Calculated properties

## orthorhombic AuPt2Y2 [Immm]
r2SCAN results
electron-phonon coupling constant λ: 0.267
electronic mean free path ℓ at 300 K: 10.66 nm

## cubic CoMn3 [Pm-3m]
r2SCAN+rVV10 results
remark: doubtful
density of electronic states g(E) within roughly 0.2 eV on either side of the Fermi level: 1.276 states/eV per atom
average Fermi velocity: 3.057 10⁵ m/s

## Cs4BeAs2 [R-3m]
PBEsol results
calculated min. direct gap: 1.285 eV

## trigonal Ti3TaS4Se4 [P3m1], at the lattice parameters of TaMo3S4Se4
r2SCAN+D3(BJ) results
wavenumber of the lowest-lying optical phonon at the Brillouin zone centre (negative if imaginary): 14.75 cm-1

## monoclinic Ti2ZrO6 [Cm], under 5 GPa pressure
r2SCAN results
lattice parameter a: 9.745 Å
lattice parameter b: 3.623 Å
lattice parameter c: 6.569 Å
density: 4.639 g/cm³
average distance from each atom to its closest neighbor: 1.873 Å
minimum first-shell distance around Zr: 2.041 Å
lab value: Ti2ZrO6 (srilankite, Pbcn) at ambient pressure: density = 4.77 g/cm³

## trigonal Zr2Hf2P [P-3m1]
HSEsol results
wavenumber of the lowest-lying optical phonon at the Brillouin zone centre (negative if imaginary): 76.41 cm-1

## tetragonal InPd2Au [P4/mmm]
PET-OMAD-S (machine-learned potential) results
VRH shear modulus G: 50.91 GPa
Young's modulus (Voigt–Reuss–Hill average): 137.7 GPa
elastic stiffness constant C11: 212.2 GPa
elastic stiffness constant C12: 110.5 GPa
elastic stiffness constant C13: 140.5 GPa
elastic stiffness constant C33: 186.5 GPa

## trigonal ZrHfS2Te2 [P-3m1]
r2SCAN results
density of electronic states g(E) within roughly 0.2 eV on either side of the Fermi level: 0.269 states/eV per atom

## In2SbP [P-4m2]
PET-MAD-S 1.6+D3(BJ) (machine-learned potential) results
formation enthalpy: -0.23 eV atom⁻¹

## cubic Li2KSb [Fm-3m]
SevenNet-l3i5 (machine-learned potential) results
wavenumber of the lowest-lying optical phonon at the Brillouin zone centre (negative if imaginary): 103.6 cm-1

## InAl4PAs4 [Imm2]
r2SCAN+SOC results
atomic volume: 23.4 Å3/atom

## Heusler MnIr2Al [Fm-3m]
HISS results
magnetization M: 1.10 μB per atom